{"formula": "Mg3WO6", "sg": "R-3", "xc": "DFT (PBEsol)", "theoretical widest gap near the Fermi level [eV]": 3.329, "theoretical gap between filled and empty levels [eV]": 3.329}
{"formula": "TaRhCo4", "sg": "F-43m", "case": "scandium dopant on a tantalum site (ScTa), 1 out of 4", "xc": "PBEsol+DMFT", "largest lasting moment of a d shell in the paramagnet [μB]": 0.655, "largest instantaneous moment of a d shell [μB]": 1.563}